1. monoclinic ZrO2, Hf atom occupying a Zr lattice site next to a Ga atom occupying a Zr lattice site, charge 0, spin 1/2, about C1 symmetry, nucleus: Zr with 7 O at 2.05 to 2.29 Å, 2.29 Å from the atom with the most spin: PBEsol on HSE06 geometries (remark: a lower, rearranged state exists; the isotropic part is numerically unsure by about 3 MHz; the isotropic part lacks core polarization) isotropic component of the ⁹¹Zr hyperfine tensor 7.29 MHz
2. HfZrO4 [Pc], O monovacancy next to a Mg atom occupying a Hf lattice site, polar orthorhombic phase, Hf and Zr in alternate (001) planes, charge +1, spin 1/2, on the O site with 2 Hf and 1 Zr at a mean 2.11 Å, about C1 symmetry, nucleus: Zr with 7 O at 2.10 to 2.22 Å, 2.15 Å from the atom with the most spin: PBEsol on HSE06 geometries (remark: this charge is never the stable one; the isotropic part is numerically unsure by about 3 MHz; the isotropic part lacks core polarization) isotropic component of the ⁹¹Zr hyperfine tensor 9.67 MHz
3. zircon (ZrSiO4), H interstitial next to an O monovacancy, charge 0, spin 1/2, about Cs symmetry, nucleus: Zr with 7 O at 2.09 to 2.30 Å and 1 H at 2.36 Å, 3.76 Å from the atom with the most spin: DFT-HSE06 (remark: hardly checked against measurements for such a metal; this charge is never the stable one; much of the isotropic part may be the PAW potential's error; the isotropic part is numerically unsure by about 3 MHz; the orbital term is left out, and may be large; the isotropic part lacks core polarization) isotropic component of the ⁹¹Zr hyperfine tensor 13.3 MHz